Relaxed structures from a DFT study of these cases:
- an O vacancy with added 2 H near the interface of amorphous Al2O3 on amorphous SiO2
- an O vacancy near the interface of amorphous Al2O3 on amorphous SiO2

They can include metastable forms and reference structures, such as a clean host or a free molecule. Learned potentials proposed many of the starting structures, and made any amorphous part.

A periodic cell (Al52H2O147Si35), relaxed in r2SCAN:
236
Lattice="11 0 0 0 11 0 0 0 24.3453" pbc="T T T"
Al 2.413 8.444 0.044
Al 5.38 0.986 0.101
Al 2.513 2.885 0.133
O 2.91 6.297 0.218
Si 7.196 7.411 0.27
O 4.223 8.682 0.301
O 1.061 1.935 0.402
O 4.086 2.133 0.492
Si 8.954 5.143 0.468
Al 6.045 4.801 0.586
O 2.443 10.294 0.617
Al 0.926 0.194 0.794
Al 10.55 2.806 0.91
O 9.471 1.536 1.241
O 7.695 4.339 1.176
O 6.118 6.528 1.169
Al 9.942 7.722 1.261
O 8.189 8.297 1.254
Al 3.919 9.953 1.625
O 5.196 0.167 1.699
O 9.585 6.02 1.721
O 1.908 8.002 1.687
O 2.639 3.682 1.755
Al 2.411 6.321 1.942
O 5.463 4.066 2.051
Al 4.182 2.937 2.162
O 10.935 3.568 2.459
Al 8.534 1.29 2.633
O 10.613 8.476 2.642
O 0.681 10.845 2.551
O 5.855 8.499 2.817
Al 7.485 9.096 2.812
O 7.553 10.839 2.818
Al 5.447 6.816 2.895
Al 1.341 9.162 2.935
Al 7.138 4.101 3.022
O 1.216 5.569 3.003
O 7.087 2.262 3.138
Al 10.307 5.136 3.112
Al 5.931 0.836 3.236
Al 1.559 3.733 3.204
O 3.71 6.475 3.183
O 3.128 9.812 3.187
O 4.403 1.945 3.591
O 8.741 4.374 3.784
O 6.334 5.595 3.874
Al 0.334 0.851 3.955
O 9.643 1.421 4.025
O 1.583 2.072 3.997
O 8.477 8.396 4.078
O 2.884 4.099 4.374
Al 10.289 7.973 4.373
O 10.193 6.241 4.475
O 1.05 8.553 4.594
O 5.541 10.751 4.602
Al 3.878 10.158 4.742
Al 3.004 5.805 4.794
Al 3.157 2.307 4.944
Al 9.432 2.437 5.473
Al 9.15 5.136 5.508
O 0.241 10.891 5.487
O 2.995 0.483 5.56
O 10.731 3.615 5.553
O 3.609 8.676 5.64
Al 6.198 5.922 5.668
Al 7.867 8.143 5.728
O 6.105 7.792 5.768
O 4.362 5.912 5.918
O 7.934 6.34 6.023
O 1.905 6.53 6.135
Al 1.958 8.299 6.09
Al 6.411 10.842 6.146
O 8.292 3.571 6.173
O 9.898 8.395 6.217
O 7.935 9.95 6.183
Al 9.673 10.428 6.442
Al 1.618 0.162 6.604
O 3.413 2.945 6.597
O 9.516 1.235 6.744
O 6.46 1.446 6.655
O 5.989 4.433 6.764
Al 4.802 8.113 6.932
O 10.105 5.594 7.038
Al 6.928 3.008 7.105
Al 10.965 4.108 7.221
Al 4.284 4.474 7.222
O 5.309 9.88 7.16
O 1.746 9.586 7.407
Al 10.034 7.218 7.64
O 1.234 1.49 7.698
O 1.584 4.357 7.766
Al 2.096 6.105 7.964
Al 2.506 2.825 8.221
O 3.277 7.717 8.159
O 9.977 10.457 8.219
Al 10.491 1.301 8.329
O 5.818 7.26 8.442
O 10.077 3.104 8.453
O 8.636 8.028 8.528
O 0.551 7.124 8.59
O 4.206 3.45 8.803
Al 5.426 10.386 8.789
O 7.084 3.136 8.929
Al 7.416 6.82 9.119
Al 2.504 9.29 9.095
Al 8.672 9.709 9.134
O 8.458 5.483 9.17
Al 4.346 6.495 9.24
Al 8.702 3.822 9.296
O 7.09 10.425 9.307
O 5.001 0.867 9.632
O 4.218 9.494 9.63
O 1.861 2.857 9.93
Al 5.558 3.645 9.871
O 2.229 10.906 9.983
O 10.758 1.099 10.196
O 5.692 5.371 10.341
Al 0.813 6.772 10.383
Al 6.562 0.936 10.517
O 1.917 8.213 10.574
O 8.25 1.325 10.695
Al 2.039 4.492 10.698
O 9.358 9.912 10.767
Al 1.563 1.363 10.867
O 7.479 7.231 10.937
H 10.145 8.67 10.942
Al 3.925 10.827 10.908
H 10.248 3.104 10.976
O 9.491 3.726 10.986
O 4.223 7.188 11.044
Si 9.539 0.486 11.142
O 10.222 7.648 11.094
O 5.925 2.623 11.29
Al 5.833 6.655 11.605
O 3.33 4.102 11.798
Si 3.077 8.168 11.787
O 5.804 10.944 11.805
Si 8.827 7.25 11.925
O 3.114 1.084 11.966
O 1.022 5.624 11.978
O 3.599 9.585 12.17
O 0.818 2.18 12.315
Si 9.033 4.249 12.53
O 9.224 5.824 12.528
O 9.788 0.717 12.721
O 7.468 4.069 12.733
Si 6.274 2.994 12.852
O 2.418 7.468 13.084
O 8.495 8.256 13.12
O 6.03 7.346 13.165
Si 5.957 0.161 13.407
Si 10.664 1.933 13.391
Si 3.487 3.876 13.378
O 9.866 3.361 13.537
Si 1.605 6.12 13.458
Si 3.126 0.986 13.601
O 6.738 1.612 13.562
O 5.114 3.83 13.596
Si 7.065 8.316 13.94
O 4.539 0.402 14.116
O 2.96 2.524 14.091
O 2.666 5.075 14.105
O 6.693 9.893 14.058
O 1.979 0.099 14.321
O 0.416 6.403 14.518
O 10.951 1.552 14.922
O 7.293 7.756 15.419
Si 1.022 0.524 15.561
Si 10.93 6.459 16.069
O 0.303 10.248 16.192
O 9.715 5.421 16.372
O 10.349 7.921 16.449
O 1.851 1.249 16.721
O 1.18 6.114 17.019
Si 6.921 7.82 16.983
O 5.424 7.254 17.203
Si 10.715 9.243 17.3
O 7.082 9.391 17.448
O 8.217 1.135 17.634
O 1.638 3.638 17.671
O 7.8 6.687 17.725
Si 8.87 5.482 17.771
O 3.171 8.167 17.88
O 8.244 3.972 17.958
Si 1.865 2.106 18.073
Si 1.882 5.165 18.115
O 3.458 5.559 18.096
O 9.477 9.899 18.081
Si 4.227 6.989 18.23
Si 8.017 10.556 18.154
O 0.732 8.872 18.487
Si 8.066 2.482 18.602
O 3.306 1.933 18.797
O 9.854 6.002 18.95
Si 2.251 8.909 18.971
O 0.763 1.536 19.149
O 2.743 10.421 19.11
O 6.573 2.265 19.225
O 1.229 5.323 19.602
O 7.38 10.772 19.638
Si 3.38 0.697 19.847
O 4.713 7.109 19.787
O 9.116 2.398 19.853
O 4.889 0.381 20.202
Si 6.386 0.95 20.177
Si 10.785 5.723 20.249
O 2.416 8.117 20.368
Si 0.828 1.259 20.768
Si 3.734 7.463 21.044
O 2.414 1.057 21.12
O 9.889 4.648 21.052
Si 9.688 3.084 21.221
O 10.966 0.013 21.303
O 0.057 6.825 21.371
O 0.179 2.521 21.532
O 6.671 1.383 21.675
O 3.4 6.174 21.94
O 4.456 8.565 21.981
O 9.918 8.905 22.221
O 8.681 2.793 22.449
Si 0.062 7.823 22.637
Si 10.118 10.456 22.591
O 8.69 0.188 22.765
Si 7.769 1.509 22.841
O 1.561 8.366 22.916
O 2.527 4.038 23.234
Si 3.465 5.337 23.32
Si 5.122 9.126 23.315
O 5.174 10.703 23.326
O 6.547 8.375 23.536
O 5.002 4.886 23.601
O 8.08 6.221 23.912
O 10.87 10.492 24.006
O 10.598 7.276 24.093
O 6.911 1.743 24.186
O 10.057 4.162 24.264

A periodic cell (Al52H2O147Si35), relaxed in r2SCAN:
236
Lattice="11 0 0 0 11 0 0 0 24.3453" pbc="T T T"
Al 2.423 8.5 0.013
Al 5.41 1.031 0.086
Al 2.518 2.912 0.082
O 2.927 6.338 0.186
Si 7.193 7.45 0.237
O 1.052 1.972 0.34
O 4.227 8.761 0.267
O 4.096 2.163 0.447
Si 8.952 5.193 0.452
Al 6.038 4.834 0.56
O 2.42 10.35 0.572
Al 0.889 0.235 0.748
Al 10.544 2.843 0.861
O 7.692 4.376 1.142
O 6.122 6.561 1.14
O 9.491 1.553 1.214
Al 9.932 7.76 1.246
O 8.185 8.345 1.215
Al 3.892 10.029 1.58
O 5.199 0.203 1.672
O 2.637 3.693 1.706
O 9.565 6.066 1.713
O 1.924 8.048 1.655
Al 2.417 6.365 1.902
O 5.46 4.087 2.017
Al 4.179 2.958 2.129
O 10.93 3.597 2.419
O 0.659 10.873 2.507
Al 8.54 1.318 2.605
O 10.615 8.506 2.619
O 5.873 8.517 2.809
Al 7.494 9.123 2.791
O 7.558 10.866 2.794
Al 5.463 6.841 2.87
Al 1.334 9.2 2.896
Al 7.142 4.123 2.992
O 1.232 5.59 2.956
O 7.091 2.289 3.104
Al 1.559 3.745 3.148
Al 10.312 5.164 3.076
O 3.724 6.496 3.14
O 3.116 9.866 3.142
Al 5.938 0.86 3.214
O 4.402 1.957 3.555
O 8.748 4.402 3.753
O 6.33 5.604 3.847
Al 0.325 0.864 3.925
O 1.58 2.079 3.936
O 9.641 1.443 4
O 8.485 8.402 4.046
O 2.895 4.095 4.309
Al 10.299 7.991 4.349
O 10.215 6.255 4.447
O 1.054 8.596 4.554
O 5.541 10.764 4.57
Al 3.021 5.799 4.718
Al 3.875 10.188 4.693
Al 3.138 2.305 4.894
O 2.979 0.494 5.523
Al 9.458 2.426 5.471
O 10.774 3.58 5.549
Al 9.159 5.143 5.473
O 0.226 10.92 5.469
Al 6.205 5.918 5.645
O 3.633 8.696 5.574
O 6.099 7.778 5.741
Al 7.866 8.144 5.693
O 4.352 5.852 5.889
O 7.941 6.345 5.977
O 1.92 6.545 6.013
Al 1.984 8.324 6.027
O 8.319 3.575 6.148
O 7.931 9.945 6.142
Al 6.413 10.844 6.116
O 9.909 8.4 6.188
Al 9.664 10.415 6.444
Al 1.609 0.18 6.585
O 6.454 1.459 6.577
O 3.366 2.942 6.55
O 9.489 1.225 6.744
O 6.015 4.42 6.729
Al 4.806 8.145 6.897
O 10.123 5.587 6.982
Al 6.953 2.993 7.063
Al 4.304 4.4 7.128
O 5.324 9.887 7.147
Al 10.986 4.108 7.208
O 1.74 9.586 7.354
Al 10.049 7.208 7.598
O 1.224 1.497 7.696
O 1.598 4.398 7.787
Al 2.157 6.136 7.791
O 3.301 7.731 8.027
Al 2.509 2.861 8.239
O 9.972 10.447 8.219
Al 10.476 1.289 8.314
O 10.088 3.106 8.442
O 5.817 7.238 8.405
O 0.628 7.05 8.47
O 8.655 8.033 8.485
O 4.239 3.448 8.719
Al 5.426 10.353 8.791
O 7.095 3.067 8.896
O 8.397 5.47 8.988
Al 2.492 9.232 9.036
Al 7.431 6.845 9.07
Al 8.678 3.84 9.207
Al 4.376 6.465 9.222
Al 8.715 9.676 9.201
O 7.101 10.421 9.312
O 4.974 0.826 9.622
O 4.201 9.449 9.603
Al 5.567 3.586 9.819
O 1.918 2.793 9.939
O 2.19 10.83 9.938
O 10.703 1.085 10.181
O 5.68 5.298 10.31
Al 0.697 6.695 10.261
Al 6.536 0.867 10.534
O 1.947 8.06 10.453
Al 1.501 1.284 10.768
O 9.289 9.902 10.829
O 8.188 1.302 10.915
O 9.312 3.754 10.942
O 7.496 7.167 10.895
Al 3.857 10.739 10.911
H 10.039 3.096 10.961
O 4.286 7.149 10.986
O 10.228 7.36 10.975
Si 9.518 0.436 11.186
Al 1.582 4.146 11.161
O 5.816 2.566 11.267
Al 5.88 6.58 11.581
Si 3.056 8.025 11.698
Si 8.905 7.245 11.84
O 5.677 10.879 11.787
O 2.926 0.974 11.993
O 0.719 2.547 12.107
O 3.094 4.168 12.051
O 3.48 9.463 12.143
Si 8.822 4.24 12.488
O 9.142 5.791 12.621
O 10.05 0.709 12.698
O 7.26 4.1 12.676
Si 6.175 2.906 12.828
O 0.772 5.127 12.941
H 10.877 5.512 12.89
O 2.442 7.174 12.926
O 8.515 8.217 13.069
O 6.068 7.248 13.159
Si 10.684 2.084 13.299
Si 5.892 0.077 13.385
O 6.685 1.527 13.516
O 9.609 3.291 13.474
Si 3.034 0.893 13.628
Si 3.437 3.82 13.573
O 5.045 3.652 13.683
Si 1.775 6.066 13.871
Si 7.101 8.246 13.908
O 6.653 9.815 14.006
O 4.468 0.328 14.095
O 2.836 2.427 14.14
O 1.884 0.015 14.361
O 2.875 5.056 14.495
O 0.1 1.804 14.819
O 0.769 6.742 14.92
O 7.331 7.757 15.424
Si 0.943 0.623 15.539
O 10.979 10.524 16.2
Si 0.061 6.639 16.369
O 9.856 5.553 16.463
O 1.863 1.25 16.695
O 10.424 8.072 16.732
Si 6.983 7.814 17
O 5.496 7.204 17.238
O 1.2 6.215 17.406
Si 10.713 9.498 17.424
O 7.158 9.386 17.481
O 8.238 1.151 17.691
O 1.623 3.637 17.715
Si 8.952 5.503 17.828
O 7.886 6.71 17.767
O 3.185 8.066 17.794
O 8.338 3.982 17.924
Si 1.834 2.082 18.064
O 3.513 5.492 18.237
Si 4.273 6.944 18.243
Si 7.998 10.588 18.248
Si 1.929 5.109 18.312
O 9.484 9.973 18.343
O 0.95 9.358 18.432
Si 8.115 2.525 18.622
O 3.243 1.934 18.844
Si 2.432 8.981 18.88
O 0.71 1.402 19.048
O 3.289 10.329 19.011
O 9.892 5.923 19.079
O 6.606 2.379 19.222
O 7.242 10.844 19.668
O 1.263 5.139 19.799
O 4.742 7.182 19.791
Si 3.432 0.681 19.857
O 9.134 2.444 19.901
Si 6.4 1.123 20.245
O 2.423 8.168 20.285
Si 10.817 5.629 20.38
O 4.878 0.728 20.479
Si 0.759 1.155 20.672
O 2.294 0.751 21.023
Si 3.73 7.537 21.022
O 9.889 4.613 21.231
O 10.71 0.095 21.266
Si 9.801 3.026 21.277
O 0.349 2.546 21.373
O 0.122 6.786 21.426
O 6.851 1.605 21.684
O 3.408 6.245 21.918
O 4.426 8.663 21.95
O 9.932 8.865 22.188
O 9.018 2.533 22.599
Si 0.1 7.831 22.643
Si 10.017 10.418 22.586
Si 7.853 1.452 22.923
O 1.588 8.415 22.878
O 8.524 10.984 22.859
O 2.544 4.08 23.193
Si 3.477 5.383 23.285
Si 5.134 9.188 23.279
O 5.247 10.762 23.29
O 6.53 8.384 23.486
O 5.015 4.93 23.56
O 8.099 6.273 23.886
O 10.847 10.518 23.952
O 10.653 7.316 24.112
O 6.957 1.77 24.226
O 10.068 4.232 24.253

A periodic cell (Al52H2O147Si35), relaxed in r2SCAN:
236
Lattice="11 0 0 0 11 0 0 0 24.3453" pbc="T T T"
Al 2.451 8.388 0.041
Al 5.434 1.003 0.089
Al 2.565 2.901 0.095
O 2.948 6.316 0.197
Si 7.224 7.444 0.255
O 4.256 8.703 0.272
O 1.111 1.948 0.365
O 4.146 2.162 0.473
Si 8.995 5.182 0.457
O 2.439 10.279 0.547
Al 6.082 4.841 0.586
Al 0.932 0.19 0.721
Al 10.589 2.827 0.843
O 9.526 1.553 1.214
O 7.737 4.37 1.162
O 6.167 6.56 1.183
O 8.205 8.338 1.242
Al 9.955 7.765 1.29
Al 3.905 9.997 1.545
O 5.229 0.146 1.657
O 2.686 3.725 1.708
O 9.636 6.051 1.707
O 1.939 7.956 1.695
Al 2.49 6.288 1.939
Al 4.225 2.976 2.142
O 5.507 4.112 2.06
O 10.995 3.623 2.377
O 0.679 10.789 2.469
Al 8.561 1.311 2.592
O 10.638 8.472 2.683
Al 7.504 9.108 2.814
O 7.582 10.853 2.791
Al 5.51 6.813 2.922
O 5.887 8.494 2.884
Al 1.366 9.127 2.938
Al 7.203 4.108 3.013
O 7.116 2.276 3.107
Al 10.377 5.161 3.073
O 1.363 5.537 3.103
O 3.145 9.794 3.1
Al 5.964 0.828 3.188
Al 1.593 3.665 3.164
O 3.792 6.402 3.19
O 4.434 1.899 3.508
O 8.818 4.404 3.745
O 1.603 1.975 3.844
Al 0.33 0.779 3.869
O 6.397 5.599 3.926
O 9.685 1.451 3.965
O 8.47 8.361 4.057
O 2.953 3.943 4.333
O 10.269 6.261 4.424
Al 10.322 8 4.43
O 1.091 8.596 4.635
Al 3.908 10.09 4.644
O 5.543 10.782 4.576
Al 2.925 5.675 4.685
Al 3.148 2.128 4.821
O 2.925 0.355 5.424
Al 9.622 2.418 5.449
O 0.169 10.909 5.442
O 10.964 3.544 5.486
Al 9.314 5.133 5.463
O 3.717 8.616 5.522
Al 6.375 5.886 5.707
Al 7.907 8.208 5.736
O 6.14 7.666 5.867
O 1.908 6.474 5.954
O 8.51 3.594 6.112
O 4.159 5.579 6.12
O 8.112 6.364 6.092
Al 2.074 8.248 6.12
O 7.9 10.021 6.089
Al 6.396 10.911 6.121
O 9.783 8.397 6.209
Al 9.639 10.409 6.449
Al 1.573 0.141 6.536
O 3.489 2.609 6.513
O 6.176 4.313 6.545
O 6.475 1.51 6.647
O 9.498 1.256 6.755
Al 4.518 3.973 6.894
O 10.347 5.563 6.927
Al 4.827 8.171 6.963
Al 7.207 2.974 7.06
Al 0.223 4.109 7.149
O 5.331 9.912 7.139
O 1.679 9.601 7.362
Al 2.764 5.965 7.52
O 1.246 1.486 7.639
O 1.887 4.346 7.641
Al 9.538 6.943 7.625
O 3.166 7.785 7.757
Al 2.609 2.768 8.224
O 9.934 10.444 8.209
Al 10.501 1.34 8.312
O 10.224 3.2 8.391
O 8.334 8.158 8.429
O 5.702 7.205 8.498
O 4.411 3.448 8.61
O 0.033 7.432 8.623
O 8.536 5.72 8.739
H 10.976 8.397 8.725
O 7.28 3.26 8.836
Al 5.379 10.397 8.785
Al 2.49 9.225 8.997
Al 8.881 4.055 9.216
Al 7.321 6.897 9.193
Al 8.621 9.739 9.175
O 7.035 10.512 9.314
Al 4.417 6.264 9.434
O 4.189 9.402 9.547
O 4.9 0.828 9.659
Al 5.735 3.595 9.757
O 1.963 2.758 9.886
O 2.175 10.8 9.919
O 10.71 1.067 10.127
O 5.786 5.291 10.336
Al 0.589 6.677 10.262
O 1.968 7.972 10.346
Al 6.505 0.857 10.578
Al 1.479 1.274 10.75
O 9.249 9.926 10.78
O 8.163 1.319 10.898
O 9.149 4.081 10.898
Al 3.817 10.714 10.906
O 7.522 7.095 11.003
Si 9.502 0.465 11.136
Al 1.435 4.088 11.12
O 4.31 7.056 11.12
O 5.859 2.59 11.216
O 10.26 7.378 11.187
Al 5.923 6.517 11.741
Si 3.017 7.97 11.666
O 5.639 10.874 11.814
O 2.895 0.948 11.975
O 2.973 4.211 11.977
Si 8.917 7.248 12.004
O 0.727 2.541 12.062
O 3.436 9.415 12.088
Si 8.761 4.304 12.412
O 10.06 0.699 12.639
O 7.182 4.2 12.729
Si 6.145 2.967 12.799
O 9.083 5.837 12.846
O 0.665 5.124 12.892
H 10.748 5.476 12.923
O 2.302 7.181 12.872
O 8.485 8.32 13.128
Si 10.626 2.116 13.212
O 6.066 7.293 13.264
Si 5.84 0.119 13.411
O 9.518 3.275 13.369
O 6.609 1.582 13.509
Si 3.339 3.844 13.49
Si 2.976 0.908 13.612
O 4.947 3.697 13.57
Si 1.663 6.058 13.821
Si 7.088 8.321 13.985
O 4.404 0.343 14.101
O 2.776 2.449 14.088
O 6.608 9.881 14.072
O 1.825 0.032 14.339
O 2.79 5.07 14.432
O 0.04 1.837 14.747
O 0.682 6.729 14.897
Si 0.871 0.669 15.493
O 7.352 7.838 15.495
O 10.928 10.572 16.196
Si 0.012 6.664 16.363
O 9.797 5.595 16.496
O 1.804 1.297 16.643
O 10.409 8.11 16.73
Si 6.958 7.858 17.055
O 5.469 7.231 17.235
O 1.164 6.237 17.39
Si 10.69 9.539 17.419
O 7.106 9.425 17.558
O 8.196 1.187 17.716
O 1.595 3.662 17.695
O 7.848 6.755 17.837
O 3.148 8.072 17.795
Si 8.915 5.546 17.869
Si 1.805 2.104 18.022
O 8.306 4.024 17.97
O 3.483 5.504 18.213
Si 4.243 6.954 18.231
Si 1.897 5.131 18.29
O 9.462 10.007 18.346
Si 7.976 10.626 18.285
O 0.932 9.396 18.43
Si 8.086 2.559 18.648
O 3.221 1.932 18.791
Si 2.409 8.996 18.881
O 0.683 1.438 19.019
O 3.29 10.329 19.007
O 9.87 5.965 19.11
O 6.584 2.423 19.268
O 7.245 10.891 19.72
Si 3.417 0.699 19.825
O 1.245 5.156 19.785
O 4.716 7.174 19.78
O 9.115 2.453 19.917
Si 6.379 1.16 20.278
O 2.412 8.184 20.294
Si 10.807 5.639 20.392
O 4.851 0.765 20.474
Si 0.741 1.177 20.637
O 2.274 0.772 20.986
Si 3.719 7.535 21.018
O 10.688 0.109 21.209
O 9.876 4.62 21.239
Si 9.79 3.034 21.284
O 0.338 2.554 21.373
O 0.136 6.762 21.468
O 6.804 1.625 21.736
O 3.422 6.238 21.926
O 4.451 8.639 21.947
O 9.971 8.874 22.159
Si 10.028 10.431 22.541
O 9.011 2.533 22.607
Si 0.119 7.839 22.654
O 8.527 10.976 22.825
Si 7.856 1.442 22.931
O 1.622 8.375 22.898
O 2.593 4.057 23.198
Si 3.512 5.369 23.284
Si 5.147 9.157 23.281
O 5.242 10.734 23.299
O 6.555 8.37 23.501
O 5.052 4.938 23.589
O 8.123 6.262 23.906
O 10.872 10.565 23.893
O 10.652 7.372 24.133
O 10.102 4.219 24.24
O 6.991 1.727 24.265

A periodic cell (Al52O147Si35, charge +2), relaxed in HSE06:
234
Lattice="11 0 0 0 11 0 0 0 24.3453" pbc="T T T"
Al 2.534 2.7 0.017
Al 5.486 0.99 0.081
O 0.936 1.954 0.228
O 3.951 8.947 0.197
O 3.078 5.998 0.279
Si 7.138 7.434 0.266
Si 8.834 5.15 0.414
O 4.063 1.93 0.556
Al 5.968 4.803 0.602
O 2.112 10.543 0.637
Al 0.44 0.362 0.917
Al 10.586 2.908 0.863
Al 9.954 7.673 1.081
O 7.614 4.359 1.193
O 8.191 8.277 1.23
O 6.117 6.58 1.253
O 9.761 1.461 1.408
Al 3.689 10.31 1.449
O 1.847 8.045 1.495
O 5.306 0.005 1.624
O 2.514 3.441 1.629
O 9.503 6.013 1.671
Al 2.596 6.489 1.833
O 5.383 3.95 1.996
Al 4.055 2.869 2.266
O 10.951 3.768 2.395
O 10.587 8.389 2.486
Al 8.597 1.232 2.691
O 0.535 10.854 2.664
Al 1.281 9.193 2.788
O 7.664 10.739 2.835
Al 7.873 9.024 2.875
O 7.072 2.127 3.02
Al 6.992 3.94 2.996
O 3.942 6.674 3.032
Al 5.676 6.731 2.987
O 3.066 9.886 3.041
Al 1.594 3.73 3.089
Al 9.959 5.03 3.078
Al 5.949 0.673 3.193
O 1.744 5.583 3.172
O 4.364 1.639 3.526
O 6.526 8.111 3.608
O 8.567 4.279 3.795
O 3.293 3.814 3.946
O 6.15 5.328 3.952
Al 0.293 0.858 4.082
O 9.604 1.424 4.145
O 1.481 2.162 4.057
O 8.819 8.487 4.248
Al 3.229 5.562 4.257
Al 10.416 7.809 4.25
O 10.225 6.078 4.431
O 1.042 8.487 4.391
Al 3.765 10.26 4.604
O 5.524 10.539 4.555
Al 3.136 2.25 4.905
Al 7.441 8.038 5.37
O 2.987 0.542 5.565
Al 9.069 5.075 5.561
O 3.291 8.885 5.619
O 0.318 10.825 5.565
Al 9.322 2.314 5.665
O 10.584 3.549 5.749
O 4.104 5.649 5.742
Al 6.011 5.76 5.735
O 7.78 6.314 5.753
O 6.625 1.464 6.118
Al 1.489 8.456 6.084
Al 6.484 10.788 6.072
O 5.82 7.544 6.224
O 7.904 9.698 6.185
O 8.221 3.564 6.264
O 3.112 3.04 6.533
O 1.635 6.811 6.484
O 10.426 8.41 6.457
Al 9.7 10.187 6.55
Al 1.663 0.203 6.664
O 9.501 1.024 6.844
Al 4.483 8.497 6.795
O 5.826 4.36 6.874
Al 6.82 2.893 7.022
Al 4.058 4.458 7.141
O 9.909 5.594 7.154
O 5.383 9.969 7.176
Al 10.716 4.053 7.414
O 1.707 9.643 7.529
O 1.237 1.419 7.828
Al 10.103 7.205 7.774
O 1.345 4.349 8.008
Al 1.804 6.038 7.963
Al 2.349 2.858 8.346
O 3.519 5.924 8.333
Al 10.498 1.113 8.41
O 10.027 10.271 8.36
O 3.852 8.446 8.525
O 10.071 2.879 8.603
O 4.037 3.489 8.748
O 6.717 2.615 8.764
O 8.687 7.781 8.791
Al 5.767 9.901 8.876
O 0.501 6.827 8.96
Al 2.414 9.382 9.119
O 7.336 10.646 9.078
Al 4.639 6.894 9.316
Al 8.736 9.568 9.339
O 5.96 5.658 9.433
O 5.014 0.363 9.532
Al 5.587 3.833 9.498
O 8.483 4.956 9.573
Al 7.646 6.428 9.613
O 6.016 8.283 9.68
Al 6.659 1.205 10.022
Al 9.097 3.424 9.954
O 1.721 2.716 10.059
O 2.481 10.842 10.07
O 10.867 0.846 10.329
O 8.441 1.745 10.537
O 2.018 8.189 10.523
Al 0.604 7.046 10.71
Al 1.592 1.182 10.94
Al 4.187 0.048 11.047
O 5.863 2.922 11.024
O 8.972 10.126 10.979
O 4.332 6.981 11.134
Si 9.485 0.606 11.203
O 10.279 3.966 11.275
O 7.592 7.125 11.3
O 10.176 7.729 11.282
Al 1.288 3.781 11.448
Al 5.934 7.965 11.461
O 4.164 9.361 11.556
O 6.003 0.336 11.708
Si 3.224 8.084 11.67
O 2.982 3.977 11.87
O 1.157 5.777 11.911
O 3.116 1.002 12.096
O 7.814 4.062 12.235
Si 8.963 7.349 12.248
O 0.905 2.256 12.457
Si 6.388 3.356 12.514
Si 9.345 4.399 12.6
O 9.701 0.973 12.75
O 9.346 5.946 12.952
O 2.484 7.699 13.03
O 6.049 8.397 13.083
O 5.269 4.316 13.181
Si 6.222 0.548 13.327
Si 3.654 4.063 13.302
Si 1.757 6.287 13.44
O 8.658 8.438 13.363
Si 10.655 2.035 13.516
O 6.707 2.087 13.455
Si 3.354 1.128 13.736
O 9.951 3.476 13.762
O 4.762 0.4 14.005
O 2.863 5.286 14.042
Si 7.242 8.89 14.027
O 3.416 2.686 14.144
O 7.221 10.522 14.052
O 2.219 0.266 14.462
O 0.568 6.517 14.475
O 0.024 1.49 14.957
O 7.127 8.166 15.429
Si 1.14 0.543 15.642
Si 0.007 6.49 16.022
O 9.782 5.452 16.244
O 0.488 10.198 16.17
O 10.435 7.938 16.436
O 1.872 1.3 16.822
O 1.252 6.073 16.934
Si 6.908 7.941 17.003
O 5.454 7.3 17.257
Si 10.794 9.262 17.287
O 7.86 6.743 17.508
O 8.228 1.187 17.586
Si 8.875 5.5 17.609
O 7.095 9.447 17.613
O 1.625 3.64 17.779
O 8.213 4.008 17.785
O 3.182 8.159 17.918
O 9.54 9.986 17.972
Si 1.925 5.185 18.096
O 3.502 5.552 18.061
Si 1.874 2.119 18.194
Si 8.083 10.632 18.172
Si 4.248 6.986 18.253
Si 8.071 2.554 18.514
O 0.753 8.895 18.517
O 9.827 5.947 18.835
O 3.32 1.953 18.891
Si 2.272 8.906 19.014
O 0.795 1.473 19.244
O 6.6 2.331 19.185
O 2.775 10.411 19.178
O 1.254 5.46 19.548
O 9.16 2.536 19.733
O 7.519 10.905 19.678
O 4.717 7.057 19.815
Si 3.424 0.689 19.9
O 4.958 0.379 20.148
Si 6.424 1.023 20.143
Si 10.775 5.782 20.131
O 2.427 8.089 20.393
Si 0.874 1.22 20.865
O 10.014 4.693 21.03
Si 9.72 3.139 21.135
Si 3.737 7.421 21.058
O 2.47 1.036 21.195
O 10.938 6.985 21.161
O 0.15 2.49 21.536
O 0.079 10.97 21.501
O 6.628 1.472 21.655
O 3.395 6.158 21.982
O 4.442 8.57 21.957
O 9.74 8.923 22.226
O 8.651 2.895 22.323
Si 10.919 7.832 22.509
Si 10.05 10.439 22.649
O 8.715 0.319 22.734
Si 7.768 1.618 22.76
O 1.379 8.447 22.844
O 2.716 3.852 23.127
O 5.175 10.779 23.25
Si 3.561 5.208 23.282
Si 5.014 9.212 23.284
O 5.143 4.862 23.491
O 6.393 8.433 23.662
O 7.957 6.231 23.884
O 10.492 7.123 23.913
O 6.993 1.789 24.17
O 9.908 4.143 24.227
O 10.637 10.307 24.16
Al 2.136 8.875 24.281
